We ran MS2 on intermetallic TaPd₂Al (No. 123) (under biaxial strain of +1% in the (001) plane) and found that its density of states within about 0.2 eV of the Fermi level is 0.626 states/eV per atom and its mean Fermi velocity is 5.275 10⁵ m/s. We ran DFT-HSE06 on intermetallic SrLaAuGa (No. 216) (lattice fixed to that of CaLaAuGa) and found that its density of states within about 0.2 eV of the Fermi level is 0.639 states/eV per atom and its mean Fermi velocity is 5.078 10⁵ m/s.